Simulation summary

* amorphous SiO2 surface with 4.1 OH groups per nm², band of the Si-O stretch of OH bonded to Si (the 2nd highest in wavenumber of 3 such; 2 modes per cell) at the reacting site before the step O-H* + O-SiMe2(NMe2)* → (O)2SiMe2* + HNMe2 (earlier: SiMe2(NMe2)2 binds at O-H and loses NMe2 as HNMe2), 1.5 nm² cell: r2SCAN+rVV10 (remark: such values missed their lab check in r2SCAN+rVV10; one small patch, and a learned potential made the glass) lowest harmonic frequency in the band 981 cm-1, ν̃_harm of the band's highest-wavenumber component 999 cm-1
* Si(001)-(2×1) surface terminated with hydrogen except at the reaction site, band of the rock of SiH3 bonded to Si (2 modes per cell) at the reacting site after the step Si2H6(g) → SiH3* + SiH3* (at the two atoms of one dimer (bare Si and bare C)), 2.4 nm² cell: r2SCAN+rVV10 (remark: the product may have lower forms) lowest harmonic frequency in the band 506 cm-1, ν̃_harm of the band's highest-wavenumber component 515 cm-1